Calculated properties

BiInSe3 (R3m) by vdW-DF3-opt2 => formation energy per atom -0.43 eV per atom
Ca2FeAlO5 (Ima2) by r²SCAN => formation energy per atom -2.87 eV per atom; vs experiment: formation enthalpy -5080 kJ/mol for Ca4Al2Fe2O10 (298 K)
intermetallic Hf6Co7Al16 (Fm-3m), spin-unpolarized by r²SCAN => formation energy per atom -0.53 eV per atom
hcp Mg (P63/mmc) by r2SCAN+rVV10 => formation energy per atom 0.00 eV per atom
Cd5TeS4 (I-4) by r²SCAN => formation energy per atom -0.74 eV per atom
Ti2TaMo2 (I4/mmm) by r²SCAN => formation energy per atom -0.09 eV per atom
Bi3SbTe6 (P21/m) by HSE06+D3 => formation energy per atom -0.17 eV per atom
Li7Ti11O24 (lithium titanium oxide) (C2/m) by r²SCAN => formation energy per atom -3.08 eV per atom
Ca6O15Rb2Si4 (P2/c) by r²SCAN => formation energy per atom -3.13 eV per atom
Na5TbMo4O16 (sodium terbium molybdenum oxide) (I41/a) by r²SCAN => formation energy per atom -2.42 eV per atom
As3S4Y8 (C2/m) by r²SCAN => formation energy per atom -1.94 eV per atom
LiSrPd2As2 (lithium strontium palladium arsenide) (P-3m1) by r²SCAN => formation energy per atom -0.86 eV per atom
GdCo4B4 (gadolinium cobalt boride) (P42/nmc) by r²SCAN => formation energy per atom -0.40 eV per atom
CuPdF4 (copper palladium fluoride) (P21/c) by r²SCAN => formation energy per atom -1.57 eV per atom
MnPd7 (Fm-3m) by r²SCAN => formation energy per atom -0.20 eV per atom
Ni3B (trinickel boride) (Pnma) by LDA => formation energy per atom -0.32 eV per atom; vs experiment: formation enthalpy -88.9 kJ/mol (orthorhombic, 298 K)
AgGeInS4 (I-4) by r2SCAN+rVV10 => formation energy per atom -0.48 eV per atom
TaMnSi (tantalum manganese silicide) (Ima2), spin-unpolarized by r²SCAN => formation energy per atom -0.44 eV per atom
GaGe16O56Y15 (Cm) by r²SCAN => formation energy per atom -2.79 eV per atom
SiTe (silicon monotelluride) (P-3m1) by r2SCAN+rVV10 => formation energy per atom 0.05 eV per atom
PdRh2Se4 (palladium rhodium selenide) (Fd-3m) by r2SCAN+rVV10 => formation energy per atom -0.47 eV per atom
Zr5Te8 (zirconium telluride) (R-3m) by r2SCAN+rVV10 => formation energy per atom -1.04 eV per atom
AgC6F5 ((pentafluorophenyl)silver(I)) (Cmcm) by r2SCAN+rVV10 => formation energy per atom -0.67 eV per atom
Li2CaGeO4 (lithium calcium germanate) (I-42m) by r2SCAN+rVV10 => formation energy per atom -2.49 eV per atom
AlSbTeZn (P3m1) by HSE06+D3 => formation energy per atom -0.34 eV per atom
BaC4O4 (barium squarate) (I4/mcm) by HSE06 => formation energy per atom -1.22 eV per atom
Hg2CdSeS2 (Cmc21) by r2SCAN+rVV10 => formation energy per atom -0.39 eV per atom
NpNi2Si2 (I4/mmm) by r²SCAN => formation energy per atom -0.72 eV per atom
Sr2Bi2Se5 (strontium bismuth selenide) (P-3m1) by HSE06+D3 => formation energy per atom -1.26 eV per atom
CsNa2AuS2 (cesium sodium gold sulfide) (Pnnm) by r2SCAN+rVV10 => formation energy per atom -1.04 eV per atom
Zr3Te2 (zirconium telluride) (I4/mmm) by r2SCAN+D4 => formation energy per atom -0.85 eV per atom
Rb7Na4Ce4CuF24 (P1) by r2SCAN+U => formation energy per atom -3.43 eV per atom